Computed values

Within PBEsol + Boltzmann transport with a constant mean free path, ZrBi (Cmcm) (crystal structure from r²SCAN, cell edges a, b, c in order of increasing length) (remark: the same calculation in r2SCAN missed its lab check) is found to have an ordinary low-field Hall coefficient R$_H$ for B ∥ a at 295 K (negative for electrons) of -0.891 ×10⁻¹⁰ m³/C, a low-field ordinary Hall constant at 295 K for a field applied along the b direction (positive if hole-like) of 7.12 ×10⁻¹⁰ m³/C, a weak-field ordinary Hall constant at 295 K for a c-axis field (positive if hole-like) of 8.24 ×10⁻¹⁰ m³/C and a low-field ordinary Hall constant at 295 K, averaged over field directions (positive if hole-like) of 4.82 ×10⁻¹⁰ m³/C. Within PBEsol + Boltzmann transport with a constant relaxation time, TaNi$_2$Te$_2$ (Pnma) (relaxed using the r2SCAN functional, b the shortest axis and c the longest) (remark: the same calculation in r2SCAN missed its lab check on Hall coefficients for a constant mean free path; without dispersion, so weakly bound layers or chains may lie too far apart; the mean Hall coefficient's sign depends on the scattering that is assumed; so anisotropic that a polycrystal's value can lie far from the mean; numerically unsure, as it hardly conducts in one direction) is found to have an ordinary low-field Hall coefficient R$_H$ for B ∥ a at 295 K (negative for electrons) of 2.77 ×10⁻¹⁰ m³/C, a low-field ordinary Hall constant at 295 K for a field applied along the b direction (positive if hole-like) of -4.32 ×10⁻¹⁰ m³/C, a weak-field ordinary Hall constant at 295 K for a c-axis field (positive if hole-like) of 7.37 ×10⁻¹⁰ m³/C and a low-field ordinary Hall constant at 295 K, averaged over field directions (positive if hole-like) of 1.94 ×10⁻¹⁰ m³/C.